Simulation summary

amorphous InGaZnO4, O atom (bonded to 1 In, 1 Ga and 1 Zn; to 1 In, 1 Ga and 2 Zn without the defect; 1.92 Å from the defect) at interstitial H (charge -1; as a hydroxyl; nearest metals Ga at 2.4 Å, In at 2.5 Å, In at 2.7 Å, In at 2.9 Å and In at 3.1 Å) by HSE06 on r2SCAN geometries (remark: such values missed their lab check; a learned potential made the glass; metals trap two of the electrons, and in HSE06 such forms are almost never as stable as charge +1; includes a lasting rearrangement of the glass) → ¹⁷O quadrupolar coupling constant C_Q 4.69 MHz